Computed values

| crystal | space group | case | functional | volume per atom [Å3/atom] |
|---|---|---|---|---|
| NaAlS2 | R-3m | - | GGA-PBEsol | 21.2 |
| tetragonal AlMo2Ti3 | P4/mmm, #123 | at a pressure of 12 GPa | HSE | 14.9 |